When the hydrogen-tungsten pair (H_i–W_Hf) in HZO (Pc) (N↑ − N↓ equivalent to 1 μB at q = -2 and 0 μB at q = -3, higher-lying local minimum at q = -2) is calculated with HISS (remark: such values missed their lab check), the lattice relaxation energy in charge state -2, starting from the relaxed structure of charge state -3 is 1.06 eV, the Huang–Rhys factor in charge state -2, starting from the geometry of charge state -3 is 33, the energy of the effective phonon mode at charge -2, 1D configuration coordinate for the -2/-3 transition is 26 meV, the lattice relaxation energy in charge state -3, starting from the relaxed structure of charge state -2 is 1.02 eV, the Huang–Rhys factor in charge state -3, starting from the geometry of charge state -2 is 30 and the energy of the effective phonon mode at charge -3, 1D configuration coordinate for the -2/-3 transition is 28 meV. When Tc on Si's site in β-Si3N4 (P63/m) (net spin 3 μB at charge -4 and 2 μB at charge -5) is calculated with hybrid DFT (HSE06) (remark: one charge is never the lowest (negative U); an unsure charge correction; such values missed their lab check), the lattice relaxation energy in charge state -4, starting from the relaxed structure of charge state -5 is 0.61 eV, the Huang–Rhys factor in charge state -4, starting from the geometry of charge state -5 is 11, the energy of the effective phonon mode at charge -4, 1D configuration coordinate for the -4/-5 transition is 41 meV, the lattice relaxation energy in charge state -5, starting from the relaxed structure of charge state -4 is 0.62 eV, the Huang–Rhys factor in charge state -5, starting from the geometry of charge state -4 is 11 and the energy of the effective phonon mode at charge -5, 1D configuration coordinate for the -4/-5 transition is 43 meV. We ran DD-r²SCAN on a selenium dopant on an oxygen site (Se_O) in β-gallium oxide (O sublattice position coordinated by 4 Ga atoms, mean separation 2.01 Å, total spin magnetization 1 μB (charge state +5), 0 μB (charge state +4)) (remark: it has rearranged away from the named sites; one charge is never the lowest (negative U); an unsure charge correction; such values missed their lab check) and found that its lattice relaxation energy in charge state +5, starting from the relaxed structure of charge state +4 is 1.28 eV, its Huang–Rhys factor in charge state +5, starting from the geometry of charge state +4 is 36, its energy of the effective phonon mode at charge +5, 1D configuration coordinate for the +5/+4 transition is 30 meV, its lattice relaxation energy in charge state +4, starting from the relaxed structure of charge state +5 is 1.55 eV, its Huang–Rhys factor in charge state +4, starting from the geometry of charge state +5 is 41 and its energy of the effective phonon mode at charge +4, 1D configuration coordinate for the +5/+4 transition is 33 meV. We ran DD-r²SCAN on the phosphorus-phosphorus pair (P_Ge–P_Ge) in α-germanium (overall spin moment 1 μB when the defect charge is +1, 0 μB when it is 0) (remark: the pair isn't bound at some charges; such values missed their lab check) and found that its lattice relaxation energy in charge state +1, starting from the relaxed structure of charge state 0 is 0.16 eV, its Huang–Rhys factor in charge state +1, starting from the geometry of charge state 0 is 11, its energy of the effective phonon mode at charge +1, 1D configuration coordinate for the +1/0 transition is 15 meV, its lattice relaxation energy in charge state 0, starting from the relaxed structure of charge state +1 is 0.15 eV, its Huang–Rhys factor in charge state 0, starting from the geometry of charge state +1 is 9.9 and its energy of the effective phonon mode at charge 0, 1D configuration coordinate for the +1/0 transition is 15 meV. When Bi on Y's site in cubic Y2O3 (Ia-3) (on the Y site with 6 O neighbours at a mean 2.28 Å, net spin 0 μB at charge +2 and 1 μB at charge +1) is calculated with hybrid DFT (HSE06) (remark: one charge is never the lowest (negative U); such values missed their lab check), the lattice relaxation energy in charge state +2, starting from the relaxed structure of charge state +1 is 1.28 eV, the Huang–Rhys factor in charge state +2, starting from the geometry of charge state +1 is 21, the energy of the effective phonon mode at charge +2, 1D configuration coordinate for the +2/+1 transition is 59 meV, the lattice relaxation energy in charge state +1, starting from the relaxed structure of charge state +2 is 1.39 eV, the Huang–Rhys factor in charge state +1, starting from the geometry of charge state +2 is 24 and the energy of the effective phonon mode at charge +1, 1D configuration coordinate for the +2/+1 transition is 54 meV. We ran DD-r²SCAN on interstitial Cu in zinc-blende SiGe (F-43m) (an ordered alloy, net spin 0 μB at charge +1 and 1 μB at charge 0) (remark: such values missed their lab check) and found that its lattice relaxation energy in charge state +1, starting from the relaxed structure of charge state 0 is 0.02 eV, its Huang–Rhys factor in charge state +1, starting from the geometry of charge state 0 is 0.62, its energy of the effective phonon mode at charge +1, 1D configuration coordinate for the +1/0 transition is 29 meV, its lattice relaxation energy in charge state 0, starting from the relaxed structure of charge state +1 is 0.02 eV, its Huang–Rhys factor in charge state 0, starting from the geometry of charge state +1 is 0.61 and its energy of the effective phonon mode at charge 0, 1D configuration coordinate for the +1/0 transition is 28 meV. When zinc at a substitutional site (Zn_C) in carbon (Fd-3m) (overall spin moment 1 μB when the defect charge is -1, 0 μB when it is -2) is calculated with DFT (r2SCAN) (remark: such values missed their lab check), the lattice relaxation energy in charge state -1, starting from the relaxed structure of charge state -2 is 0.09 eV, the Huang–Rhys factor in charge state -1, starting from the geometry of charge state -2 is 1.6, the energy of the effective phonon mode at charge -1, 1D configuration coordinate for the -1/-2 transition is 58 meV, the lattice relaxation energy in charge state -2, starting from the relaxed structure of charge state -1 is 0.14 eV, the Huang–Rhys factor in charge state -2, starting from the geometry of charge state -1 is 2.4 and the energy of the effective phonon mode at charge -2, 1D configuration coordinate for the -1/-2 transition is 61 meV. We ran hybrid DFT (HSE06) on the vacancy-silicon pair (V_As–Si_As) in ZB gallium arsenide (overall spin moment 1 μB when the defect charge is +1, 0 μB when it is 0) (remark: one charge is never the lowest (negative U); such values missed their lab check) and found that its lattice relaxation energy in charge state 0, starting from the relaxed structure of charge state +1 is 0.66 eV. When the hydrogen-vacancy pair (H_i–V_C) in 4H-silicon carbide (P63mc) (at the h site of C, total magnetic moment 1 μ_B for q = +2 and 0 μ_B for q = +1, metastable configuration for q = +1) is calculated with HISS (remark: one charge is never the lowest (negative U); such values missed their lab check), the lattice relaxation energy in charge state +2, starting from the relaxed structure of charge state +1 is 0.80 eV, the Huang–Rhys factor in charge state +2, starting from the geometry of charge state +1 is 19, the energy of the effective phonon mode at charge +2, 1D configuration coordinate for the +2/+1 transition is 40 meV, the lattice relaxation energy in charge state +1, starting from the relaxed structure of charge state +2 is 0.70 eV, the Huang–Rhys factor in charge state +1, starting from the geometry of charge state +2 is 15 and the energy of the effective phonon mode at charge +1, 1D configuration coordinate for the +2/+1 transition is 42 meV. We ran HISS on an iridium dopant on an aluminum site (Ir_Al) in 2H-aluminum nitride (overall spin moment 1 μB when the defect charge is -3, 0 μB when it is -4) (remark: an unsure charge correction; such values missed their lab check) and found that its lattice relaxation energy in charge state -3, starting from the relaxed structure of charge state -4 is 0.87 eV, its Huang–Rhys factor in charge state -3, starting from the geometry of charge state -4 is 26, its energy of the effective phonon mode at charge -3, 1D configuration coordinate for the -3/-4 transition is 28 meV, its lattice relaxation energy in charge state -4, starting from the relaxed structure of charge state -3 is 0.80 eV, its Huang–Rhys factor in charge state -4, starting from the geometry of charge state -3 is 23 and its energy of the effective phonon mode at charge -4, 1D configuration coordinate for the -3/-4 transition is 28 meV. When the vacancy-magnesium pair (V_In–Mg_In) in cubic indium oxide (In sites: CN = 6 to O, d_avg = 2.18 Å, and CN = 6 to O, d_avg = 2.19 Å, M = 2 μB (q = 0), 1 μB (q = -1)) is calculated with DFT (r2SCAN) (remark: from an extrapolated curve; such values missed their lab check), the lattice relaxation energy in charge state -1, starting from the relaxed structure of charge state 0 is 1.56 eV and the Huang–Rhys factor in charge state -1, starting from the geometry of charge state 0 is 48. We ran DFT (r2SCAN) on N on B's site in BN (F-43m) (net spin 1 μB at charge -1 and 0 μB at charge -2, in a metastable form at charge -1) (remark: such values missed their lab check) and found that its lattice relaxation energy in charge state -1, starting from the relaxed structure of charge state -2 is 0.64 eV, its Huang–Rhys factor in charge state -1, starting from the geometry of charge state -2 is 8.0, its energy of the effective phonon mode at charge -1, 1D configuration coordinate for the -1/-2 transition is 69 meV, its lattice relaxation energy in charge state -2, starting from the relaxed structure of charge state -1 is 0.81 eV, its Huang–Rhys factor in charge state -2, starting from the geometry of charge state -1 is 9.2 and its energy of the effective phonon mode at charge -2, 1D configuration coordinate for the -1/-2 transition is 80 meV. We ran hybrid DFT (HSE06) on the silicon-arsenic pair (Si_i–As_Si) in diamond cubic silicon (overall spin moment 0 μB when the defect charge is +3, 1 μB when it is +2) (remark: one charge is never the lowest (negative U); the pair isn't bound at some charges; such values missed their lab check) and found that its lattice relaxation energy in charge state +3, starting from the relaxed structure of charge state +2 is 0.33 eV, its Huang–Rhys factor in charge state +3, starting from the geometry of charge state +2 is 17, its energy of the effective phonon mode at charge +3, 1D configuration coordinate for the +3/+2 transition is 20 meV, its lattice relaxation energy in charge state +2, starting from the relaxed structure of charge state +3 is 0.23 eV, its Huang–Rhys factor in charge state +2, starting from the geometry of charge state +3 is 11 and its energy of the effective phonon mode at charge +2, 1D configuration coordinate for the +3/+2 transition is 21 meV. When the vacancy-silver pair (V_O–Ag_Zn) in B4 zinc oxide (overall spin moment 0 μB when the defect charge is +1, 1 μB when it is 0) is calculated with hybrid DFT (HSE06) (remark: one charge is never the lowest (negative U); such values missed their lab check), the lattice relaxation energy in charge state +1, starting from the relaxed structure of charge state 0 is 0.99 eV, the Huang–Rhys factor in charge state +1, starting from the geometry of charge state 0 is 70, the energy of the effective phonon mode at charge +1, 1D configuration coordinate for the +1/0 transition is 12 meV, the energy of the effective phonon mode at charge 0, 1D configuration coordinate for the +1/0 transition is 17 meV and the emission FWHM at 0 K for hole capture in charge state 0 is 0.36 eV. When a fluorine dopant on an oxygen site (F_O) in zirconium silicate (I41/amd) (N↑ − N↓ equivalent to 1 μB at q = 0 and 0 μB at q = -1, higher-lying local minimum at q = 0) is calculated with HISS (remark: one charge is never the lowest (negative U); such values missed their lab check), the lattice relaxation energy in charge state 0, starting from the relaxed structure of charge state -1 is 1.98 eV, the Huang–Rhys factor in charge state 0, starting from the geometry of charge state -1 is 38, the energy of the effective phonon mode at charge 0, 1D configuration coordinate for the 0/-1 transition is 48 meV, the lattice relaxation energy in charge state -1, starting from the relaxed structure of charge state 0 is 1.92 eV, the Huang–Rhys factor in charge state -1, starting from the geometry of charge state 0 is 29 and the energy of the effective phonon mode at charge -1, 1D configuration coordinate for the 0/-1 transition is 62 meV. We ran hybrid DFT (HSE06) on an arsenic dopant on an oxygen site (As_O) in m-zirconia (on O bonded to 4 Zr at 2.21 Å on average, magnetization 0 μB per cell at charge +3 and 1 μB per cell at charge +2, not the lowest-energy form at charge +2) (remark: it has rearranged away from the named sites; one charge is never the lowest (negative U); such values missed their lab check) and found that its lattice relaxation energy in charge state +3, starting from the relaxed structure of charge state +2 is 0.90 eV, its Huang–Rhys factor in charge state +3, starting from the geometry of charge state +2 is 19, its energy of the effective phonon mode at charge +3, 1D configuration coordinate for the +3/+2 transition is 41 meV and its energy of the effective phonon mode at charge +2, 1D configuration coordinate for the +3/+2 transition is 38 meV. We ran r²SCAN+rVV10 with HSE06 band edges on a nitrogen interstitial (N_i) in orthorhombic antimony selenide (remark: a lower state may be missing; unreliable, as a larger cell changes the relaxation energy greatly) and found that its relaxation energy for electron capture in charge state +3 is 0.16 eV and its mean phonon energy ħω for electron capture at q = +3 is 19 meV. When a chromium dopant on a lanthanum site (Cr_La) in A-type lanthanum oxide (overall spin moment 0 μB when the defect charge is +3, 1 μB when it is +2) is calculated with DD-r²SCAN (remark: such values missed their lab check), the lattice relaxation energy in charge state +3, starting from the relaxed structure of charge state +2 is 1.18 eV, the Huang–Rhys factor in charge state +3, starting from the geometry of charge state +2 is 36, the energy of the effective phonon mode at charge +3, 1D configuration coordinate for the +3/+2 transition is 28 meV, the lattice relaxation energy in charge state +2, starting from the relaxed structure of charge state +3 is 1.21 eV, the Huang–Rhys factor in charge state +2, starting from the geometry of charge state +3 is 36 and the energy of the effective phonon mode at charge +2, 1D configuration coordinate for the +3/+2 transition is 29 meV. We ran hybrid DFT (HSE06) on the fluorine-hafnium pair (F_i–Hf_Si) in low quartz (silica) (N↑ − N↓ equivalent to 0 μB at q = +1 and 1 μB at q = 0, higher-lying local minimum at q = +1) (remark: the same atoms are lower as another defect; such values missed their lab check) and found that its lattice relaxation energy in charge state 0, starting from the relaxed structure of charge state +1 is 4.64 eV. We ran hybrid DFT (HSE06) on the magnesium-lithium pair (Mg_Ga–Li_Ga) in wurtzite gallium nitride (N↑ − N↓ equivalent to 1 μB at q = 0 and 2 μB at q = -1, higher-lying local minimum at q = -1) (remark: from an extrapolated curve; such values missed their lab check) and found that its lattice relaxation energy in charge state -1, starting from the relaxed structure of charge state 0 is 1.06 eV and its Huang–Rhys factor in charge state -1, starting from the geometry of charge state 0 is 35. We ran HISS on a rhodium dopant on an indium site (Rh_In) in cubic indium phosphide (F-43m) (overall spin moment 1 μB when the defect charge is +1, 2 μB when it is 0) (remark: the spin is unsure; such values missed their lab check) and found that its lattice relaxation energy in charge state +1, starting from the relaxed structure of charge state 0 is 0.22 eV, its Huang–Rhys factor in charge state +1, starting from the geometry of charge state 0 is 13, its energy of the effective phonon mode at charge +1, 1D configuration coordinate for the +1/0 transition is 16 meV, its lattice relaxation energy in charge state 0, starting from the relaxed structure of charge state +1 is 0.23 eV, its Huang–Rhys factor in charge state 0, starting from the geometry of charge state +1 is 13 and its energy of the effective phonon mode at charge 0, 1D configuration coordinate for the +1/0 transition is 17 meV. We ran DFT (r2SCAN) on a ruthenium dopant on a germanium site (Ru_Ge) in rutile germanium dioxide (P42/mnm) (overall spin moment 2 μB when the defect charge is 0, 1 μB when it is -1) (remark: such values missed their lab check) and found that its lattice relaxation energy in charge state 0, starting from the relaxed structure of charge state -1 is 0.68 eV, its Huang–Rhys factor in charge state 0, starting from the geometry of charge state -1 is 8.6, its energy of the effective phonon mode at charge 0, 1D configuration coordinate for the 0/-1 transition is 71 meV, its lattice relaxation energy in charge state -1, starting from the relaxed structure of charge state 0 is 0.68 eV, its Huang–Rhys factor in charge state -1, starting from the geometry of charge state 0 is 8.5 and its energy of the effective phonon mode at charge -1, 1D configuration coordinate for the 0/-1 transition is 71 meV. When a copper dopant on a hafnium site (Cu_Hf) in hafnium silicate (I41/amd) (overall spin moment 1 μB when the defect charge is -2, 0 μB when it is -3) is calculated with HISS (remark: such values missed their lab check), the lattice relaxation energy in charge state -2, starting from the relaxed structure of charge state -3 is 1.10 eV, the Huang–Rhys factor in charge state -2, starting from the geometry of charge state -3 is 24, the energy of the effective phonon mode at charge -2, 1D configuration coordinate for the -2/-3 transition is 38 meV, the lattice relaxation energy in charge state -3, starting from the relaxed structure of charge state -2 is 1.08 eV, the Huang–Rhys factor in charge state -3, starting from the geometry of charge state -2 is 25 and the energy of the effective phonon mode at charge -3, 1D configuration coordinate for the -2/-3 transition is 36 meV. When the vacancy-aluminum pair (V_O–Al_Hf) in monoclinic hafnium oxide (on O bonded to 3 Hf at 2.08 Å on average, magnetization 1 μB per cell at charge +2 and 0 μB per cell at charge +1, not the lowest-energy form at charge +1) is calculated with DFT (r2SCAN) (remark: one charge would lose its carrier to a band; from an extrapolated curve; such values missed their lab check), the lattice relaxation energy in charge state +2, starting from the relaxed structure of charge state +1 is 0.83 eV and the Huang–Rhys factor in charge state +2, starting from the geometry of charge state +1 is 32. When Au on Ti's site in rutile TiO2 (P42/mnm) (net spin 0 μB at charge +1 and 1 μB at charge 0) is calculated with DFT (r2SCAN) (remark: one charge is never the lowest (negative U); depends on the cell's size; a lower state was found; such values missed their lab check), the lattice relaxation energy in charge state +1, starting from the relaxed structure of charge state 0 is 0.86 eV, the Huang–Rhys factor in charge state +1, starting from the geometry of charge state 0 is 13, the energy of the effective phonon mode at charge +1, 1D configuration coordinate for the +1/0 transition is 61 meV, the lattice relaxation energy in charge state 0, starting from the relaxed structure of charge state +1 is 0.83 eV, the Huang–Rhys factor in charge state 0, starting from the geometry of charge state +1 is 13 and the energy of the effective phonon mode at charge 0, 1D configuration coordinate for the +1/0 transition is 59 meV. We ran hybrid DFT (HSE06) on a chromium dopant on a silicon site (Cr_Si) in disilicon dinitride oxide (Cmc21) (overall spin moment 1 μB when the defect charge is +1, 2 μB when it is 0) (remark: such values missed their lab check) and found that its lattice relaxation energy in charge state +1, starting from the relaxed structure of charge state 0 is 0.80 eV, its Huang–Rhys factor in charge state +1, starting from the geometry of charge state 0 is 11, its energy of the effective phonon mode at charge +1, 1D configuration coordinate for the +1/0 transition is 58 meV, its lattice relaxation energy in charge state 0, starting from the relaxed structure of charge state +1 is 0.85 eV, its Huang–Rhys factor in charge state 0, starting from the geometry of charge state +1 is 12 and its energy of the effective phonon mode at charge 0, 1D configuration coordinate for the +1/0 transition is 60 meV. When the oxygen-tungsten pair (O_i–W_In) in IGZO (P2/m) (ordered-cation cell, In site, coordination number 6 (O), d_avg = 2.19 Å, M = 1 μB (q = +2), M = 0 μB (q = +1), metastable at q = +1) is calculated with HISS (remark: one charge is never the lowest (negative U); such values missed their lab check), the lattice relaxation energy in charge state +2, starting from the relaxed structure of charge state +1 is 1.56 eV, the Huang–Rhys factor in charge state +2, starting from the geometry of charge state +1 is 69, the energy of the effective phonon mode at charge +2, 1D configuration coordinate for the +2/+1 transition is 20 meV, the lattice relaxation energy in charge state +1, starting from the relaxed structure of charge state +2 is 1.55 eV, the Huang–Rhys factor in charge state +1, starting from the geometry of charge state +2 is 59 and the energy of the effective phonon mode at charge +1, 1D configuration coordinate for the +2/+1 transition is 24 meV. When a nitrogen dopant on an oxygen site (N_O) in cuprite cuprous oxide (overall spin moment 2 μB when the defect charge is +1, 1 μB when it is 0) is calculated with hybrid DFT (HSE06) (remark: such values missed their lab check), the lattice relaxation energy in charge state +1, starting from the relaxed structure of charge state 0 is 0.07 eV, the Huang–Rhys factor in charge state +1, starting from the geometry of charge state 0 is 5.6, the energy of the effective phonon mode at charge +1, 1D configuration coordinate for the +1/0 transition is 8 meV, the lattice relaxation energy in charge state 0, starting from the relaxed structure of charge state +1 is 0.07 eV, the Huang–Rhys factor in charge state 0, starting from the geometry of charge state +1 is 5.3 and the energy of the effective phonon mode at charge 0, 1D configuration coordinate for the +1/0 transition is 8 meV. When a tin dopant on an arsenic site (Sn_As) in luzonite Ga3AlAs4 (atomically ordered alloy) is calculated with DD-RSH-CAM (remark: unreliable, as a larger cell changes the relaxation energy greatly; this method missed its lab check on levels), the relaxation energy for electron capture in charge state 0 is 0.28 eV and the mean phonon energy ħω for electron capture at q = 0 is 32 meV. We ran DD-r²SCAN on the hydrogen-hafnium pair (H_i–Hf_Al) in α-alumina (R-3c) (N↑ − N↓ equivalent to 1 μB at q = -1 and 0 μB at q = -2, higher-lying local minimum at q = -1) (remark: such values missed their lab check) and found that its lattice relaxation energy in charge state -1, starting from the relaxed structure of charge state -2 is 1.75 eV and its lattice relaxation energy in charge state -2, starting from the relaxed structure of charge state -1 is 2.37 eV. We ran DD-RSH-CAM on Ti on Cd's site in wurtzite CdSe (P63mc) (remark: unreliable, as a larger cell changes the relaxation energy greatly; this method missed its lab check on levels) and found that its relaxation energy E_rel (hole capture, initial charge 0) is 0.42 eV.